DFT results

Crystal & Symmetry & System & Theory & Remark & Result \\
\hline
PtSnS2Se2 & - & two-dimensional crystal, +1% uniaxial strain in its plane, at right angles to a shortest lattice vector & MACE-MPA-0+D3(BJ) (machine-learned potential) & - & ΔE vs. the undeformed cell 0.794 meV/atom; 2D uniaxial stress σ (positive in tension) 0.657 N/m \\
AlOCl & #59 & +2% uniaxial strain along [100], other dimensions held & PBE+D3(BJ) & - & ΔE vs. the undeformed cell 3.422 meV/atom; uniaxial stress σ (positive in tension) 3.842 GPa \\
SbSI & #11 & -0.5% uniaxial strain along [100] & PBE+D3(BJ) & - & ΔE vs. the undeformed cell 0.079 meV/atom; uniaxial stress σ (positive in tension) -0.145 GPa \\
SnSiO4 & #22 & -3% biaxial strain in the (001) plane & MACE-MPA-0 (machine-learned potential) & - & ΔE vs. the undeformed cell 6.834 meV/atom; average of the two in-plane principal stresses (tension taken as positive) -2.038 GPa \\
CrHf3C2N2 & #99 & -0.5% biaxial strain in the (001) plane & PET-OMat-S (machine-learned potential) & - & ΔE vs. the undeformed cell 0.978 meV/atom; average of the two in-plane principal stresses (tension taken as positive) -2.739 GPa \\
TiZrPb2O6 & #25 & +2% uniaxial strain along [001] & DFT-PBE & - & ΔE vs. the undeformed cell 0.078 meV/atom; uniaxial stress σ (positive in tension) 0.280 GPa \\
FeTaSe4 & - & sheet, +2.4% uniaxial strain along a shortest lattice vector & PET-MAD-S 1.6 (machine-learned potential) & - & ΔE vs. the undeformed cell 3.794 meV/atom; 2D uniaxial stress σ (positive in tension) 1.606 N/m \\
SnHfS4 & - & two-dimensional crystal, +1.5% uniaxial strain along a shortest lattice vector & DFT-PBEsol & - & ΔE vs. the undeformed cell 1.800 meV/atom; 2D uniaxial stress σ (positive in tension) 1.095 N/m \\
PtRuMn6N2 & #123 & +1.5% biaxial strain in the (001) plane & MACE-MPA-0 (machine-learned potential) & - & ΔE vs. the undeformed cell 4.053 meV/atom; average of the two in-plane principal stresses (tension taken as positive) 3.688 GPa \\
WHfO5 & #6 & -3% biaxial strain in the (010) plane, other dimensions held & DFT-PBEsol & - & ΔE vs. the undeformed cell 35.09 meV/atom; average of the two in-plane principal stresses (tension taken as positive) -13.24 GPa; density of states N(E) averaged over approximately E_F ± 0.2 eV 0.075 states/eV per atom \\
Al3GaIn2N6 & #8 & -1.5% biaxial strain in the (001) plane & DFT-PBEsol & - & ΔE vs. the undeformed cell 5.554 meV/atom; average of the two in-plane principal stresses (tension taken as positive) -4.849 GPa \\
IrTi3Si4 & #6 & +1% biaxial strain in the (001) plane & MACE-MPA-0 (machine-learned potential) & - & ΔE vs. the undeformed cell 1.675 meV/atom; average of the two in-plane principal stresses (tension taken as positive) 1.857 GPa \\
Cd4SSeTe2 & P3m1 & +1.5% biaxial strain in the (0001) plane & DFT-PBE & - & ΔE vs. the undeformed cell 2.830 meV/atom; average of the two in-plane principal stresses (tension taken as positive) 1.018 GPa \\
SiGe & #160 & +0.8% biaxial strain in the (0001) plane & GFN1-xTB (tight binding) & - & ΔE vs. the undeformed cell 1.397 meV/atom; average of the two in-plane principal stresses (tension taken as positive) 1.206 GPa \\
1T-SnSSe & - & +1.2% uniaxial strain along [11-20] & PET-MAD-S 1.6+D3(BJ) (machine-learned potential) & - & ΔE vs. the undeformed cell 1.069 meV/atom; uniaxial stress σ (positive in tension) 1.139 GPa \\
InGa3Sb4 & P-43m & -2.25% biaxial strain in the (111) plane & optB88-vdW & doubtful: it includes the strain energy of another functional's geometry & ΔE vs. the undeformed cell 9.429 meV/atom \\